DFT results

r²SCAN on HSE06 geometries gives $\mathrm{Ag_{i}}$ in low quartz (O$_{2}$Si) (charge +2, spin 1/2, about C2 symmetry, nucleus: O with 2 Si at 1.57 to 1.63 Å, 4.16 Å from the atom with the most spin, mean of 2 alike) a nuclear quadrupole coupling constant of ¹⁷O of -5.01 MHz and a Voronoi atomic spin population ρ of 0.015 electrons.